DFT results

[harmonic transition-state theory on rev-vdW-DF2] conversion of adsorbed NH3 and adsorbed oxygen into adsorbed NH2 and adsorbed OH on Ir(211) (remark: this method missed its lab check on barriers; the barrier may be too low, as DFT didn't follow the whole path): log10 of the forward rate constant in site⁻¹ s⁻¹ at 200 °C and unit coverages = 5.0, log10 of the forward rate constant in site⁻¹ s⁻¹ at 300 °C and unit coverages = 6.3, log10 of the forward rate constant in site⁻¹ s⁻¹ at 400 °C and unit coverages = 7.2, log10 of the reverse rate constant in s⁻¹ at 300 °C, per site at unit coverages = 4.0
[r2SCAN-D4//ωB97X-D3(BJ)] the gas-phase dissociation MoCp2Me2 → MoCpMe2 + Cp (remark: not checked against measurements; a ground state's spin is unsure): dissociation energy at 0 K = 3.43 eV
[DFT (r2SCAN)] amorphous In2O3, In atom (bonded to 6 O at 2.05 to 2.40 Å), defect-free, quenched sample 1 (remark: such values missed their lab check, which had only other elements; a learned potential made the glass): C_Q (e²qQ/h) of ¹¹⁵In = -182 MHz, η_Q = 0.79
[ωB97M-V//ωB97X-D3(BJ)] bond cleavage in gaseous BOCl2⁻ yielding BOCl⁻ and a neutral Cl atom (remark: not checked against measurements): fragmentation energy at 0 K = 5.10 eV
[LAK on r2SCAN geometries] low-density a-InGaZnO4 (ρ = 4.75 g/cm³), H atom (neighbours Ga at 1.64 Å (which has 3 O), In at 1.97 Å (4 O); nearest O at 2.59 and 2.71 Å) at an O vacancy holding two H (charge +2; as one H on metal and a hydroxyl; the missing O was bonded to 2 In and 1 Ga; nearest metals Ga at 1.7 Å, In at 2.0 Å, In at 2.4 Å, Ga at 3.3 Å and Zn at 3.8 Å) (remark: such values missed their lab check, which had only other elements; a learned potential made the glass): ²H NMR quadrupolar coupling parameter C_Q = 0.086 MHz, η_Q = 0.02
[transition-state theory on ωB97M-V//r2SCAN+rVV10] amorphous Si3N4 with 4.3×10¹⁴ cm⁻² NH2 and 4.3×10¹⁴ cm⁻² NH, reaction N-H* + SiMe3(NMe2) → N-SiMe3* + HNMe2 (SiMe3(NMe2) = (dimethylamino)trimethylsilane), supercell area 1.16 nm², p_gas = 10 Pa (remark: r2SCAN+rVV10 missed its lab check on sticking probabilities; its edge-sharing tetrahedra may be unusually reactive; one patch of a glass that a learned potential made; the slab has a lower form): log10 of the net rate per site in s⁻¹ at 150 °C, for this reaction in the absence of competing ones = -10.8, log10 of the net rate per site in s⁻¹ at 250 °C, for this reaction in the absence of competing ones = -9.1, log10 of the net rate per site in s⁻¹ at 350 °C, for this reaction in the absence of competing ones = -8.0, log10 of the net rate per site in s⁻¹ at 450 °C, for this reaction in the absence of competing ones = -7.2
[HSE06+rVV10 on r2SCAN+rVV10 geometries] one Sb atom on free-standing pristine monolayer 1T-PtS2 (remark: not checked against measurements): penetration barrier through the sheet from the landing site = 3.06 eV
[rev-vdW-DF2] a parallel bilayer of MoSe2 sliding from AbA BcB to AbA CaC stacking, under a vertical pressure of 8 GPa, sites lettered from the bottom, anions in capitals (remark: not checked against measurements): lattice constant set equal to that of the freestanding monolayer = 3.294 Å, Δ(V_vac,top − V_vac,bottom) = 249.7 mV, switchable out-of-plane polarization P_2D (half the absolute change in dipole per area) = 1.105 pC/m, C11 component of the monolayer's 2D stiffness tensor = 115.6 N/m, C12 component of the monolayer's 2D stiffness tensor = 25.0 N/m